First-principles data

- stannite CCdTS [No. 121], neutral V_Cd center, supercell of 32 atoms: GGA-PBE (remark: doubtful: the moment doesn't fit the electron count, so bands are partly filled on this k-mesh) computed energy gap between occupied and unoccupied states 0.000 eV
- AlGaIn2N4 [No. 82], Hg_Ga center, site fraction 1/4: HSE06+D4 computed energy gap between occupied and unoccupied states 0.000 eV, maximum local spin moment 0.196 μB
- In2PAs [No. 8], Sn_In center (site 6 of 6), 8.33% Sn doping: RPBE computed energy gap between occupied and unoccupied states 0.000 eV
- ZrSeF2 [No. 123], Nb_Zr center, site fraction 1/8: r²SCAN computed energy gap between occupied and unoccupied states 0.349 eV
- Ge7Sn [No. 156], As_Ge center (site 6 of 7), site fraction 1/28: r²SCAN computed energy gap between occupied and unoccupied states 0.000 eV
- Ge7Si5 [Cm]: DFT-LDA computed energy gap between occupied and unoccupied states 0.121 eV
- ScGe2SbTe5 [P3m1], neutral Te-on-Ge antisite (site 1 of 2), 36-atom cell: DFT-LDA (remark: doubtful: the moment doesn't fit the electron count, so bands are partly filled on this k-mesh) computed energy gap between occupied and unoccupied states 0.000 eV
- Ga3PAsSb [No. 156]: r2SCAN+D3(BJ) computed energy gap between occupied and unoccupied states 0.041 eV
- SnSi4 [No. 12]: r2SCAN0 (remark: doubtful) computed energy gap between occupied and unoccupied states 1.519 eV
- Ga4Al3As7 [R3m], neutral Ga-on-As antisite (site 6 of 7), 56-atom cell: DFT-LDA computed energy gap between occupied and unoccupied states 0.000 eV
- Sn3SiGe4 [No. 8], neutral V_Sn center (site 3 of 3), supercell of 32 atoms: GGA-PBE computed energy gap between occupied and unoccupied states 0.000 eV
- SiGe [P3m1], B substituting for Si (site 5 of 6), 4.17% B: GFN1-xTB (tight binding) computed energy gap between occupied and unoccupied states 0.000 eV
- GaTlSSe [No. 156], I_Se center (next to 3 Ga), site fraction 1/8: PBE+D3(BJ) computed energy gap between occupied and unoccupied states 0.000 eV
- MgZnF4 [Cmmm], neutral H interstitial, under -2% of biaxial strain in the (001) plane ({001} on the underlying tetragonal axes), 24-atom cell: LAK computed energy gap between occupied and unoccupied states 2.631 eV
- In2AlAsSb2 [P3m1], Pb substituting for In (next to 1 As and 3 Sb), under +2% of biaxial strain in the (0001) plane (on the ordered crystal's own axes), 1 in 8: r²SCAN computed energy gap between occupied and unoccupied states 0.000 eV
- HgCdSe2 [No. 115], neutral F_i center, supercell of 32 atoms: vdW-DF-C09 computed energy gap between occupied and unoccupied states 0.000 eV
- silicon-XII, neutral V_Si center (site 1 of 2), -1% biaxial strain in the (0001) plane, 32-atom supercell: GGA-PBE computed energy gap between occupied and unoccupied states 0.000 eV
- Al2Ru [No. 139], neutral Al_Ru center, -0.5% biaxial strain in the (001) plane, 27-atom supercell: GGA-PBE computed energy gap between occupied and unoccupied states 0.000 eV
- Mo2W2S3Se5 [No. 156], neutral Se_W center (next to 3 S and 3 Se), supercell of 36 atoms: PBE+D3(BJ) computed energy gap between occupied and unoccupied states 0.000 eV
- AlGa3As3Sb [No. 6], neutral V_Al center, supercell of 32 atoms: DFT-LDA computed energy gap between occupied and unoccupied states 0.000 eV
- TiSn2Se6 [P-3m1], neutral F interstitial, 36-atom cell: PBE+D3(BJ) computed energy gap between occupied and unoccupied states 0.000 eV
- GaIn3P2As2 [No. 115], Sn_Ga center, site fraction 1/4: rev-vdW-DF2 computed energy gap between occupied and unoccupied states 0.000 eV
- hafnium trisulfide, As_S center (4-fold site) in a sheet, 16.7% As doping: SCAN computed energy gap between occupied and unoccupied states 0.000 eV
- HgCd3STe3 [No. 156]: optB88-vdW computed energy gap between occupied and unoccupied states 0.000 eV
- Nb2Ta2P3N [No. 5], Si_P center (next to 2 Nb and 4 Ta), 16.7% Si doping: WC computed energy gap between occupied and unoccupied states 0.000 eV
- In3As2Sb [P1], neutral In vacancy (site 5 of 6), 24-atom cell: BLYP computed energy gap between occupied and unoccupied states 0.000 eV
- BiSb5Te6 [P3m1], S substituting for Te (site 1 of 6), 1 in 18: PBE+D3 computed energy gap between occupied and unoccupied states 0.099 eV
- NbTaP2 [No. 44], Zr_Ta center, site fraction 1/9: SCAN computed energy gap between occupied and unoccupied states 0.000 eV
- Ga5PAs4 [No. 8], Sn_As center (site 3 of 4), site fraction 1/12: GGA-PBE computed energy gap between occupied and unoccupied states 0.000 eV
- Nb2TaN3 [No. 155], neutral V_Nb center, -1% biaxial strain in the (0001) plane, 24-atom supercell: GGA-PBEsol computed energy gap between occupied and unoccupied states 0.000 eV
- Pb4S3Se [No. 123]: DFT-LDA computed energy gap between occupied and unoccupied states 0.049 eV
- PtTiSi [No. 62]: HSE computed energy gap between occupied and unoccupied states 0.090 eV